First-principles data

- Mn₂FeH₆ (Fm3̄m): r2SCAN net moment 0.00 μB/atom
- PdTi₁₁O₂₄ (C222): HSE06 net moment 0.00 μB/atom
- Mg₃HgO₂F₄ (C2/m): r2SCAN net moment 0.00 μB/atom
- PbBi₂CdMn₄Al₂O₁₆ (Pm): r2SCAN+rVV10 net moment 0.00 μB/atom
- AgTe (P3̄m1): r2SCAN+D4 net moment 0.00 μB/atom
- Ag₃PO₄ (P4̄3m): r2SCAN net moment 0.00 μB/atom
- Ga7Al8SbAs16 (R3m): r2SCANh net moment 0.00 μB/atom
- BiAlSn₆O₁₆ (P2): r2SCAN net moment 0.00 μB/atom
- GaSi₃C₃N (Cm): r2SCAN net moment 0.00 μB/atom
- Al4CO4 (P21): r2SCAN net moment 0.00 μB/atom
- La₂NiHfO₆ (P2₁/c): r2SCAN+U+rVV10 net moment 0.00 μB/atom
- CaC₂-II: r2SCAN net moment 0.00 μB/atom
- LiTl₁₁Sr₁₂Br₂₄Cl₁₂ (Cm): r2SCAN+rVV10 net moment 0.00 μB/atom
- Zr₅Co₄ (I4̄3m): r2SCAN net moment 0.47 μB/atom
- TiS₂ (R3̄m): r2SCAN+rVV10 net moment 0.00 μB/atom
- ZnMo2O4 (Pbcm): r2SCAN+U net moment 0.00 μB/atom
- BaMg₂Bi₂ (R3̄m): HSE06+D3 net moment 0.00 μB/atom
- SrCaW₂O₈ (P1̄): HSE06 net moment 0.00 μB/atom
- CsPt₃In₅Ga (R3̄m): r2SCAN+rVV10 net moment 0.00 μB/atom
- Ca₂TiO₄ (Pbam): r2SCAN net moment 0.00 μB/atom
- TlSnNb2S4 (P-3m1): r2SCAN+rVV10 net moment 0.00 μB/atom
- Li₃VO₄ (I4̄3m): r2SCAN+U net moment 0.00 μB/atom
- MnPd₁₂Au₈In₃ (P3m1): r2SCAN (remark: the magnetic order is undecided) net moment 0.20 μB/atom
- Ca₂Y₂HfCO₂N₂ (I4/mmm): r2SCAN net moment 0.00 μB/atom
- Zr₅Hg₄C₂N₂ (P3m1): r2SCAN net moment 0.00 μB/atom
- FeCo₄Al (C2/m): r2SCAN net moment 1.61 μB/atom
- CsPd₄Se₂Cl₄ (P4̄2m): r2SCAN net moment 0.00 μB/atom
- Cs₄Rb₈Cu₁₂V₇SbO₃₂ (R3m): r2SCAN net moment 0.00 μB/atom
- Co₃Cu₄ (I4/mmm): r2SCAN (remark: the magnetic order is undecided) net moment 0.00 μB/atom
- CaGaAlSi (P-3m1): PBEsol net moment 0.00 μB/atom
- NaSr3Th2Cu5Si5 (R3m): r2SCAN+rVV10 (remark: the magnetic order is undecided) net moment 0.04 μB/atom
- Ti3SiO (Cmcm): r2SCAN net moment 0.00 μB/atom